According to DFT (PBEsol), WV3N4 (space group Cmm2) has a density of states N(E) averaged over approximately EF ± 0.2 eV of 0.330 states/eV per atom, a Hill-averaged shear modulus GH of 279.3 GPa, a polycrystalline Young's modulus (Hill) of 670.9 GPa, a Poisson's ratio (Voigt–Reuss–Hill average) of 0.201, an aggregate compressional wave velocity VP of 8.970 km/s and a speed of sound (shear waves, polycrystal) of 5.487 km/s. According to WC, trigonal Au2 Ge2 Sc1 Y1 (space group P3m1, No. 156) has a density of states N(E) averaged over approximately EF ± 0.2 eV of 0.293 states/eV per atom. At the optB88-vdW level, BaAg3Ga (space group I4mm) shows a density of states N(E) averaged over approximately EF ± 0.2 eV of 0.489 states/eV per atom. At the rev-vdW-DF2 level, cubic Al1 Cu1 Ni1 Zr1 (space group F-43m, No. 216) (under biaxial strain of +1.5% in the (001) plane, other dimensions fixed) shows a density of states N(E) averaged over approximately EF ± 0.2 eV of 0.467 states/eV per atom, a mean carrier speed at the Fermi energy of 3.700 10⁵ m/s, a strain-induced change in total energy of 5.984 meV/atom and a mean in-plane normal stress in the tension-positive convention of 4.365 GPa. According to SG4, orthorhombic B1 Ge1 (space group Iba2, No. 45) has a density of states N(E) averaged over approximately EF ± 0.2 eV of 0.148 states/eV per atom. At the optB86b-vdW level, orthorhombic Nb1 Ru2 Ta2 W1 (space group Cmmm, No. 65) (at 20 gigapascals) shows a density of states N(E) averaged over approximately EF ± 0.2 eV of 0.668 states/eV per atom. At the HSE06+D3(BJ) level, trigonal Pt1 Se6 Ti1 Zr1 (space group P3m1, No. 156) shows a density of states N(E) averaged over approximately EF ± 0.2 eV of 0.107 states/eV per atom. According to DFT (r2SCAN), hexagonal Au1 Zn5 (space group P-62m, No. 189) (-0.5% equibiaxial strain in (0001)) has a density of states N(E) averaged over approximately EF ± 0.2 eV of 0.166 states/eV per atom, a strain-induced change in total energy of 0.512 meV/atom and a mean in-plane normal stress in the tension-positive convention of -0.989 GPa. At the vdW-DF2 level, Ca2Cu3Si (space group R-3m) (on the lattice of Ca2Ir3Si) shows a density of states N(E) averaged over approximately EF ± 0.2 eV of 0.418 states/eV per atom. According to DFT-LDA, hexagonal Al2 La1 Pt3 (space group P6/mmm, No. 191) has a density of states N(E) averaged over approximately EF ± 0.2 eV of 0.325 states/eV per atom. According to SCAN, hexagonal Al1 Mo1 (space group P6_3/mmc, No. 194) has a density of states N(E) averaged over approximately EF ± 0.2 eV of 0.595 states/eV per atom and a mean carrier speed at the Fermi energy of 6.444 10⁵ m/s. According to r²SCAN+SOC, LuAu4In (space group Cmmm) has a density of states N(E) averaged over approximately EF ± 0.2 eV of 0.320 states/eV per atom. At the DFT (r2SCAN) level, ZrTi2C (space group Cmmm) shows a density of states N(E) averaged over approximately EF ± 0.2 eV of 0.777 states/eV per atom, a mean carrier speed at the Fermi energy of 3.017 10⁵ m/s, a direction-averaged Drude plasma frequency of 3.881 eV and a direction-averaged ρλ of 11.98 10⁻¹⁶ Ω m². At the MS-PBEl level, Ga4PAsSb2 (space group R3m) (at 3 GPa) shows a density of states N(E) averaged over approximately EF ± 0.2 eV of 0.022 states/eV per atom. According to hybrid DFT (HSE06), tetragonal Ni1 Si1 Zn2 (space group I4/mmm, No. 139) has a density of states N(E) averaged over approximately EF ± 0.2 eV of 0.330 states/eV per atom, a mean carrier speed at the Fermi energy of 8.094 10⁵ m/s, a Hill-averaged shear modulus GH of 36.05 GPa, a polycrystalline Young's modulus (Hill) of 98.75 GPa, an elastic constant C11 of 186.8 GPa and an elastic constant C12 of 111.8 GPa. At the DFT-LDA level, orthorhombic Mo1 Ta1 W2 (space group Imm2, No. 44) shows a density of states N(E) averaged over approximately EF ± 0.2 eV of 0.383 states/eV per atom and a mean carrier speed at the Fermi energy of 8.057 10⁵ m/s.